Computed values

compound, space group, functional, remark, magnetic moment [Bohr magnetons per atom]
Hf5Ga3, P63/mcm, DFT-r2SCAN, the magnetic order is undecided, 0.1
Sc4HfN4, Cm, DFT-r2SCAN, -, 0.0
cubic perovskite TiPbO3, -, DFT-HSE06, -, 0.0
LiC5H3O4N2·H2O, P1, DFT-HSE06, -, 0.0
InCu3Te4, I-42m, DFT-r2SCAN, -, 0.0
La2Pd5Ge2, P4/mmm, DFT-r2SCAN, -, 0.0
Sr12HgCo5Si12O42, P1, r2SCANh, the magnetic order is undecided, 0.0
SnPdSe2, Pbcm, DFT-r2SCAN, -, 0.0
HgAl2S4, I-4, DFT-r2SCAN, -, 0.0
Sc2YO4, Cmmm, r2SCAN+rVV10, -, 0.0
AgTmTe2, P3m1, r2SCAN+rVV10, 4f moments left out, 0.0
NaV8O14, Pmc21, DFT-r2SCAN, the magnetic order is undecided, 0.2
Mg2IrGe2, C2/m, DFT-r2SCAN, -, 0.0
GaCr5, P-3m1, DFT-r2SCAN, -, 0.5
Al2GeS, I-42d, DFT-r2SCAN, -, 0.0
GeSe3, P21/m, optB86b-vdW, -, 0.0